Computed values

crystal  space group  method  remark  result
manganese indium chromium sulfide (MnIn2Cr2S6)  C2/m  r2SCAN meta-GGA  -  compression modulus 69 GPa
intermetallic WCo5Pt6  Cmmm  r2SCAN meta-GGA  -  N(EF) 0.52 per eV per atom
barium ruthenium fluoride (BaRuF6)  R-3m  r2SCAN meta-GGA  -  mass density 5.01 g/cm³
Sr4SbNTe  Cmcm  r²SCAN+rVV10  -  elastic tensor component C11 85.7 GPa; elastic tensor component C12 20.9 GPa; elastic tensor component C13 23.9 GPa; elastic tensor component C22 87.5 GPa; elastic tensor component C23 22.5 GPa; elastic tensor component C33 84.5 GPa
rubidium hydrogen selenate  P1  r²SCAN shifted to the HSE06 gap  -  long-wavelength limit of the optical refractive index n∞ 1.59; electronic part of the relative permittivity (εel) 2.51; refractive index n (λ = 589 nm) 1.60; birefringence in the long-wavelength limit 0.030; birefringence (λ = 589 nm) 0.030; Abbe number (νd) 58
intermetallic La2CoAl8  P4/mmm  r2SCAN meta-GGA  -  optical dielectric constant (real part, 633 nm) 1.7; imaginary part of the dielectric constant at a wavelength of 633 nm 29
Nd2Ru2O7  Fd-3m  r2SCAN meta-GGA  -  bulk modulus divided by modulus of rigidity 2.34; longitudinal elastic wave velocity (vl) 6.64 km s⁻¹; transverse speed of sound 3.47 km s⁻¹; average sound velocity 3.88 km s⁻¹; Debye temperature 495 K; minimum lattice thermal conductivity 1.4 W/(m K)
intermetallic LaRhGa  P4/nmm  r2SCAN meta-GGA  -  absorptive part ε2 of the interband dielectric function averaged from 800 to 2500 nm 25
intermetallic Ca4PdAu  P4/mmm  r2SCAN meta-GGA  -  free-carrier plasma energy without interband screening 3.24 eV; lowest plasmon frequency 3.32 eV; spectral width of the transmission window above the plasmon 0.00 eV; plasmonic figure of merit −ε′/ε″ at 633 nm 1.0; opaque-surface solar absorptance α_sol 35 %; fraction of daylight transmitted by a 10-nm-thick film 44 %
RbCu3S2  C2/m  r²SCAN shifted to the HSE06 gap  -  refractive index at 589 nm normal to the ab plane 2.75; n (E ∥ a, λ = 589 nm) 2.95; refractive index for 589 nm light polarised parallel to the b-axis 3.13
TiZrAmEuO6  F-43m  r²SCAN+U  -  CIELAB lightness 47; CIE 1976 a* coordinate -5; b* (CIELAB color) -6; C* 8
SrCa3N2I2  P3m1  r2SCAN meta-GGA  -  V/N 24 Å³/atom
zinc blende cobaltous oxide  F-43m  r2SCAN meta-GGA  -  mean combined spin moment of each Co atom and the polarization it induces 2.79 Bohr magnetons
terbium manganese phosphide (Tb2Mn12P7)  P-6  r2SCAN meta-GGA  metallic, and in good metals electrons carry most of the heat  bulk modulus divided by modulus of rigidity 1.15; longitudinal elastic wave velocity (vl) 5.37 km s⁻¹; transverse speed of sound 3.41 km s⁻¹; average sound velocity 3.75 km s⁻¹; Debye temperature 461 K; minimum lattice thermal conductivity 1.2 W/(m K)
lithium vanadium oxide (LiV3O6)  P1  r²SCAN+U  -  mean-field transition temperature TMF 208 K; paramagnetic Curie temperature θp 151 K; total magnon bandwidth W_mag 148 meV; maximum spin-wave velocity 6.7 km s⁻¹
actinium manganese plutonium sulfide (Ac2MnPuS6)  R-3  r2SCAN meta-GGA  -  conduction-band effective mass parallel to the ab plane 5.2 m0; electron m* (∥ c) 6.9 m0